Ni2Lu2I in P63/mmc, hexagonal / r²SCAN+rVV10 / formation energy from the elements: -0.67 eV atom⁻¹
Ca5Tl4Cs6Cl20 in Imm2, orthorhombic / r²SCAN+rVV10 / formation energy from the elements: -2.29 eV atom⁻¹
Cu2CaH4 in P4/mmm, tetragonal / DFT (r2SCAN) / formation energy from the elements: -0.12 eV atom⁻¹
Bi2CaLi in Fm-3m, cubic / DFT (r2SCAN) / theoretical density: 6.93 g/cm3 / formation energy ΔEcp relative to the most competing phases: 173 meV per atom / cohesive energy Ec: 2.61 eV atom⁻¹ / density of states at the Fermi energy: 0.45 per eV per atom
alpha-bismuth(III) selenide / hybrid DFT (HSE06) / theoretical minimum vertical gap between the valence and conduction bands: 0.82 eV; vs observed: band gap = 0.27 eV (tetradymite, 298 K)
Pb17Hg24Se11 in P4/mmm, tetragonal / DFT (r2SCAN) / theoretical density: 10.57 g/cm3 / cohesive energy Ec: 1.93 eV atom⁻¹ / density of states at the Fermi energy: 0.277 per eV per atom
petříčekite (copper diselenide) / DFT (r2SCAN) / theoretical band gap: 0.00 eV; vs observed: CuSe2 (phase not stated): band gap = 0 eV (a metal, no gap)
BiTlO2 in P2/c, monoclinic / hybrid DFT (HSE06) / theoretical band gap: 2.58 eV
W4Rb2O13 in Pbcm, orthorhombic / DFT (r2SCAN) / magnetic moment per atom: 0.00 μ_B/atom
BiSrNaI2 in P4/nmm, tetragonal / r²SCAN+rVV10 / formation energy from the elements: -1.28 eV atom⁻¹
CsCl-type RhMg / phonons alone in PBEsol, at 300 K / electron λ_mfp(300 K): 16.0 nm
Nd4ON3 in Pm-3m, cubic / a learned potential, quasi-harmonic to first order, on a structure that the potential relaxed and DFT didn't / coefficient of linear thermal expansion parallel to c at 300 K (machine learning force field): 8.3 ppm/°C